Computed values

crystal, system, method, remark, result
amorphous InGaZnO4, "O atom (bonded to 1 In, 1 Ga and 2 Zn; 2.43 Å from the defect) at interstitial H (charge -1; as H on metal; nearest metals Zn at 1.7 Å, In at 1.9 Å, Zn at 2.6 Å, Zn at 3.4 Å and Ga at 3.4 Å)", LAK on r2SCAN geometries, such values missed their lab check; a learned potential made the glass; usually not the lowest form at this charge, nuclear quadrupole coupling constant C_Q of ¹⁷O -1.95 MHz
"amorphous mixed oxide of indium, gallium and zinc in the atomic proportions 1:3:6", "O atom (bonded to 1 Ga and 2 Zn; 2.54 Å from the defect) at interstitial H (charge -1; as H on metal; nearest metals Zn at 1.7 Å, In at 1.9 Å, Zn at 2.8 Å, Zn at 2.9 Å and Zn at 3.2 Å)", HSE06 on r2SCAN geometries, such values missed their lab check; a learned potential made the glass; usually not the lowest form at this charge, nuclear quadrupole coupling constant C_Q of ¹⁷O 4.81 MHz
amorphous Ga2O3, "O atom (bonded to 3 Ga at 1.85 to 2.01 Å) (the higher in coupling of 2 such), defect-free, quenched sample 2", r2SCAN meta-GGA, such values missed their lab check; a learned potential made the glass, nuclear quadrupole coupling constant C_Q of ¹⁷O 4.84 MHz; quadrupole asymmetry parameter η 0.50
"amorphous mixed oxide of indium, gallium and zinc in the atomic proportions 1:4:1", "O atom (bonded to 1 In and 2 Ga at 1.87 to 2.02 Å), defect-free, melt-quenched sample 1", LAK on r2SCAN geometries, such values missed their lab check; a learned potential made the glass, nuclear quadrupole coupling constant C_Q of ¹⁷O 6.68 MHz
amorphous In-Ga-Zn oxide (In:Ga:Zn = 2:1:2), "O atom (bonded to 1 In and 2 Ga; to 2 In and 2 Ga without the defect; 2.99 Å from the defect) at an O vacancy holding two H (charge +2; as one H on metal and a hydroxyl; the missing O was bonded to 1 In, 1 Ga and 2 Zn; nearest metals Zn at 1.8 Å, Zn at 2.0 Å, Ga at 2.2 Å, In at 2.9 Å and Zn at 3.3 Å)", HSE06 on r2SCAN geometries, such values missed their lab check; a learned potential made the glass, nuclear quadrupole coupling constant C_Q of ¹⁷O 5.09 MHz
"amorphous mixed oxide of indium, gallium and zinc in the atomic proportions 3:1:1", "O atom (neighbours Ga at 1.85 Å (which has 4 O), Ga at 2.02 Å (5 O), In at 2.04 Å (4 O); 2.77 Å from the defect) at interstitial H (charge -1; as H on metal; nearest metals In at 1.8 Å, In at 2.2 Å, Ga at 2.6 Å, In at 2.8 Å and In at 3.4 Å)", r2SCAN meta-GGA, such values missed their lab check; a learned potential made the glass; usually not the lowest form at this charge; includes a lasting rearrangement of the glass, nuclear quadrupole coupling constant C_Q of ¹⁷O 5.01 MHz; quadrupole asymmetry parameter η 0.34
"amorphous mixed oxide of indium, gallium and zinc in the atomic proportions 2:2:1", "O atom (of a hydroxyl; neighbours Ga at 1.99 Å (which has 4 O), In at 2.24 Å (6 O), In at 2.25 Å (6 O); H at 0.988 Å; 0.99 Å from the defect) at interstitial H (charge +1; as a hydroxyl; nearest metals In at 2.6 Å, Ga at 2.6 Å, In at 2.7 Å, Ga at 2.7 Å and Ga at 3.0 Å)", LAK on r2SCAN geometries, such values missed their lab check; a learned potential made the glass, nuclear quadrupole coupling constant C_Q of ¹⁷O -5.45 MHz; quadrupole asymmetry parameter η 0.25
amorphous oxide of In and Zn in the atomic ratio 1:1, "O atom (bonded to 2 In and 3 Zn; 3.11 Å from the defect) at an O vacancy holding one H (charge +1; as H on metal; the missing O was bonded to 3 In and 1 Zn; nearest metals In at 2.0 Å, In at 2.3 Å, In at 2.5 Å, Zn at 2.6 Å and Zn at 2.6 Å)", LAK on r2SCAN geometries, such values missed their lab check; a learned potential made the glass, nuclear quadrupole coupling constant C_Q of ¹⁷O 0.70 MHz
"amorphous mixed oxide of indium, gallium and zinc in the atomic proportions 4:2:3", "O atom (bonded to 4 Zn; 3.61 Å from the defect) at an O vacancy (charge 0; the missing O was bonded to 1 In, 1 Ga and 2 Zn; nearest metals Ga at 1.7 Å, Zn at 1.9 Å, Zn at 2.0 Å, In at 2.9 Å and Ga at 3.2 Å)", HSE06 on r2SCAN geometries, such values missed their lab check; a learned potential made the glass, nuclear quadrupole coupling constant C_Q of ¹⁷O -1.59 MHz
amorphous In-Ga-Zn oxide (In:Ga:Zn = 1:1:2), "O atom (bonded to 2 In and 2 Zn; 3.15 Å from the defect) at interstitial H (charge -1; as H on metal; nearest metals Zn at 1.6 Å, Zn at 1.9 Å, Zn at 2.6 Å, Ga at 2.8 Å and Zn at 3.2 Å)", LAK on r2SCAN geometries, such values missed their lab check; a learned potential made the glass; usually not the lowest form at this charge, nuclear quadrupole coupling constant C_Q of ¹⁷O -1.62 MHz
"amorphous mixed oxide of indium, gallium and zinc in the atomic proportions 2:3:1", "O atom (bonded to 1 In and 2 Ga; 3.87 Å from the defect) at interstitial H (charge -1; as a hydroxyl; nearest metals Zn at 2.4 Å, In at 2.5 Å, In at 2.5 Å, In at 2.6 Å and In at 2.9 Å)", HSE06 on r2SCAN geometries, "such values missed their lab check; a learned potential made the glass; metals trap two of the electrons, and in HSE06 such forms are almost never as stable as charge +1; includes a lasting rearrangement of the glass", nuclear quadrupole coupling constant C_Q of ¹⁷O 5.97 MHz
amorphous oxide of In and Ga in the atomic ratio 1:1, "O atom (bonded to 3 In at 2.02 to 2.16 Å), defect-free, melt-quenched sample 1", LAK on r2SCAN geometries, such values missed their lab check; a learned potential made the glass, nuclear quadrupole coupling constant C_Q of ¹⁷O 5.76 MHz
"amorphous mixed oxide of indium, gallium and zinc in the atomic proportions 3:2:1", "O atom (bonded to 1 In and 2 Ga; to 2 In and 2 Ga without the defect; 2.13 Å from the defect) at an O vacancy (charge +2; the missing O was bonded to 2 In and 1 Ga; nearest metals In at 2.2 Å, Ga at 2.3 Å, In at 2.6 Å, In at 3.0 Å and Ga at 3.4 Å)", LAK on r2SCAN geometries, such values missed their lab check; a learned potential made the glass, nuclear quadrupole coupling constant C_Q of ¹⁷O 4.49 MHz
amorphous oxide of Ga and Zn in the atomic ratio 1:1, "O atom (bonded to 2 Ga and 2 Zn; 2.54 Å from the defect) at interstitial H (charge -1; as H on metal; nearest metals Zn at 1.7 Å, Zn at 1.9 Å, Ga at 2.4 Å, Ga at 3.2 Å and Zn at 3.3 Å)", HSE06 on r2SCAN geometries, such values missed their lab check; a learned potential made the glass; usually not the lowest form at this charge, nuclear quadrupole coupling constant C_Q of ¹⁷O 2.83 MHz
amorphous In-Zn oxide (In:Zn = 1:5), "O atom (bonded to 1 In and 3 Zn; 3.01 Å from the defect) at an O vacancy holding one H (charge +1; as H on metal; the missing O was bonded to 4 Zn; nearest metals Zn at 2.0 Å, Zn at 2.1 Å, Zn at 2.2 Å, Zn at 2.6 Å and Zn at 3.6 Å)", r2SCAN meta-GGA, such values missed their lab check; a learned potential made the glass; includes a lasting rearrangement of the glass, nuclear quadrupole coupling constant C_Q of ¹⁷O -1.63 MHz; quadrupole asymmetry parameter η 0.49
"amorphous mixed oxide of indium, gallium and zinc in the atomic proportions 2:1:1", "O atom (bonded to 2 In and 2 Zn at 2.02 to 2.15 Å), defect-free, melt-quenched sample 5", r2SCAN with semicore states, such values missed their lab check; a learned potential made the glass, nuclear quadrupole coupling constant C_Q of ¹⁷O 1.62 MHz